Calculated properties

| crystal | symmetry | case | method | remark | result |
|---|---|---|---|---|---|
| Sb3Al5PAs7 | R3m | - | HSE | - | calculated bandgap 0.00 eV |
| C3H9ISn | P21/m | - | HLE17 | doubtful | electron effective mass m* 1.17 mₑ |
| Ta9S8 | P1 | - | LDA | - | electronic DOS in a window of about ±0.4 eV centered on the Fermi energy 0.415 states/eV per atom |
| URh2Ge2 | I4/mmm | - | rVV10 | - | mean atomic volume 18.2 Å3/atom |
| V3W4 | R-3 | - | GGA-PBEsol | - | electronic DOS in a window of about ±0.4 eV centered on the Fermi energy 0.737 states/eV per atom |
| Ba3In2O6 | I4/mmm | -0.8% biaxial strain in the (001) plane | SCAN0 | - | strong-absorption edge at α = 10 × 10⁴ cm⁻¹ 3.972 eV; refractive index n (λ = 589 nm) 1.936; imaginary part of the refractive index at 589 nm 0.000; refractive index n (λ = 193 nm) 2.200; imaginary part of the refractive index at 193 nm 0.335 |
| KBiSTe | R3m | - | SevenNet-0 (machine-learned potential) | - | second-order elastic constant C44 12.61 GPa; Poisson's ratio (Voigt–Reuss–Hill average) 0.319; aggregate compressional wave velocity VP 2.868 km s⁻¹; transverse sound velocity vt of the polycrystalline aggregate 1.479 km s⁻¹; Debye temperature from elastic constants 153.8 K |
| As4SO7 | P-1 | - | SevenNet-0+D3(BJ) (machine-learned potential) | - | enthalpy of formation -1.02 eV atom⁻¹ |